DFT results

The reaction O-H* + Al(iBu)3 → O-Al(iBu)2* + isobutane (first ligand exchange) on hydroxylated α-Al2O3(0001), with 15.3 bridging OH per nm² (1.37 nm² cell) was studied in RPBE//r²SCAN+rVV10 (remark: r2SCAN+rVV10 missed its lab check on barriers), where its reaction barrier with respect to the adsorbed initial state equals 0.96 eV, its ETS relative to the separated reactants equals 1.55 eV, its reverse activation energy relative to the adsorbed products equals 2.77 eV and its overall barrier height including desorption, max(Ej − Ei) over all states i and later states j equals 1.55 eV. The etch step (*O)3Si(OH) + HF(g) + NH3(g) → (*O)2SiF(OH) + *OH + NH3(g) (HF breaking the Si-O back bond, with NH3 as the proton's relay) on amorphous SiO2 with 1.4 free OH per nm² (at the Si that starts bonded to O at 1.62, O at 1.64, O at 1.64 and O at 1.66 Å, whose 1.66 Å bond breaks, 1.45 nm² cell) was studied in rev-vdW-DF2//r²SCAN+rVV10 (remark: r2SCAN+rVV10 missed its lab check on barriers; a higher saddle may lie on the way; one patch of a glass that a learned potential made; one site of one small amorphous model; the barrier may be largely the molecule's release from another site; the saddle may be that of another motion; the surface is metastable, as it has a lower form), where its activation energy Ea with respect to the adsorbed reactant state equals 1.08 eV, its barrier height relative to the separated reactants equals -0.89 eV and its reverse activation energy relative to the adsorbed products equals 1.77 eV. The etch step (*As)2(*AsH)GaF → the surface without it + GaF(g) (GaF leaving; once the site has reacted with 1 HF) on bare GaAs(110) (1.35 nm² cell) was studied in HSE06-D3(BJ)//r²SCAN+rVV10 (remark: not checked against measurements; a spin crossing wasn't calculated; a structure isn't fully relaxed; it's only for a move to another site; its electronic state is in doubt; the saddle may be that of another motion), where its activation energy Ea equals 2.83 eV and its reverse activation energy relative to the adsorbed products equals 1.10 eV. Within HSE06-D3(BJ)//r²SCAN+rVV10, the reaction O-Sn(NMe2)3* + O3 → O-Sn(NMe2)2(NMeCH2-OOOH)* (oxidant's insertion; following O-H* + Sn(NMe2)4 → O-Sn(NMe2)3* + HNMe2; the grafted Sn is bonded to one O and one OH of the surface) on hydroxylated rutile SnO2(110), with 4.7 terminal OH and 4.7 bridging OH per nm² (1.29 nm² cell) (remark: not checked against measurements; its electronic state is in doubt; one determinant describes ozone poorly; sensitive to the slab's thickness; the starting surface has a lower form) is found to have an activation energy from an intermediate of 0.35 eV, a transition state energy with respect to the isolated reactants of -0.45 eV and a barrier for the reverse reaction of 2.28 eV.